Calculated properties

thermal ALD of TiSi2 on Si/Ti-terminated C54-TiSi2(131) (axes a < b < c) from Ti(CH3)2Cp2, then Si2Cl6, then H2, doses: 10 Pa for 2 s then 100 Pa for 10 s then 100 Pa for 10 s, with 5 s purges by a mean-field microkinetic model on r2SCAN+rVV10//rev-vdW-DF2 (worse than guessing on published processes) (remark: this model missed its lab check; the model has no sink for the precursor's carbon, so any that stays limits growth; self-limited growth, off the film's composition, with solid TiC favoured) → net growth per cycle (GPC) of Si at 400 °C 0.00 atoms/nm², net growth per cycle (GPC) of Ti at 400 °C 0.39 atoms/nm²
thermal ALD of Ti5Si3 on Si/Ti-terminated Ti5Si3(0001) from Ti(CH3CH(CH3)O)4, then SiH3N(CH3)2, doses: 10 Pa for 2 s then 100 Pa for 10 s, with 5 s purges by a mean-field microkinetic model on rev-vdW-DF2 (worse than guessing on published processes) (remark: this model missed its lab check; the model has no sink for the precursor's carbon, so any that stays limits growth; no growth of Ti5Si3, with solid TiO favoured; that may be false, as this functional puts deposition too far uphill) → net growth per cycle (GPC) of Si at 100 °C 0.00 atoms/nm², net growth per cycle (GPC) of Ti at 100 °C 0.00 atoms/nm²